Simulation summary

compound & case & method & remark & result \\
\hline
amorphous Si$_3$N$_4$, surface groups: 4.3 NH$_2$/nm² + 4.3 NH/nm² & reaction N-H* + Hf(NMe2)4 → N-Hf(NMe2)3* + HNMe2 (Hf(NMe2)4 = tetrakis(dimethylamido)hafnium) at a full inhibitor layer of butylamine (bound by BuNH2 → C4H11N*; 1.7 per nm²), 1.16 nm² cell, gas at 10 Pa & transition-state theory on r2SCAN+rVV10 & not checked against measurements; its edge-sharing tetrahedra may be unusually reactive; one patch of a glass that a learned potential made; the reference layer relaxed to a lower form; the slab has a lower form; with estimated vibrations & log₁₀ of the net reaction rate per surface site (s⁻¹) at 150 °C, side reactions ignored 2.2; log₁₀ of the net reaction rate per surface site (s⁻¹) at 250 °C, side reactions ignored 0.4; log₁₀ of the net reaction rate per surface site (s⁻¹) at 350 °C, side reactions ignored -0.7 \\
a-SiO$_2$ (4.1 OH/nm²) & reaction [C5H7O2]* + MoO2Cl2 → Cl* + [C5H7O2]MoO2Cl* at a full inhibitor layer of acetylacetone (enol) (bound by Hacac → C5H7O2* + H*; 0.7 per nm²), 1.45 nm² cell, gas at 10 Pa & transition-state theory on ωB97M-V//r2SCAN+rVV10 & not checked against measurements; one patch of a glass that a learned potential made; the product can fall back, so it assumes a further step that takes 1 s; the slab has a lower form; with estimated vibrations & log₁₀ of the net reaction rate per surface site (s⁻¹) at 250 °C, side reactions ignored -19.0; log₁₀ of the net reaction rate per surface site (s⁻¹) at 400 °C, side reactions ignored -17.8; log₁₀ of the net reaction rate per surface site (s⁻¹) at 550 °C, side reactions ignored -17.0 \\
a-Al$_2$O$_3$ (7.2 OH/nm²) & reaction BuCCH → C6H9* + H* (by C-H scission; BuCCH = 1-hexyne), 1.11 nm² cell, gas at 10 Pa & transition-state theory on optB88-vdW//r2SCAN+rVV10 & r2SCAN+rVV10 missed its lab check on sticking probabilities; a lower path may exist; includes a surface proton's move; one patch of a glass that a learned potential made; the product can fall back, so it assumes a further step that takes 1 s; the slab has a lower form; with estimated vibrations & log₁₀ of the net reaction rate per surface site (s⁻¹) at 150 °C, side reactions ignored -13.0; log₁₀ of the net reaction rate per surface site (s⁻¹) at 250 °C, side reactions ignored -13.4; log₁₀ of the net reaction rate per surface site (s⁻¹) at 350 °C, side reactions ignored -13.7; log₁₀ of the net reaction rate per surface site (s⁻¹) at 450 °C, side reactions ignored -13.9 \\
bare (110) face of copper & reaction aniline → NHPh* + H* (by N-H scission), 1.08 nm² cell, gas at 10 Pa & transition-state theory on r2SCAN+rVV10 & this method missed its lab check on sticking probabilities; assumes that the H is carried off & log₁₀ of the net reaction rate per surface site (s⁻¹) at 150 °C, side reactions ignored 1.5; log₁₀ of the net reaction rate per surface site (s⁻¹) at 250 °C, side reactions ignored 3.6; log₁₀ of the net reaction rate per surface site (s⁻¹) at 350 °C, side reactions ignored 4.1; log₁₀ of the net reaction rate per surface site (s⁻¹) at 450 °C, side reactions ignored 3.8 \\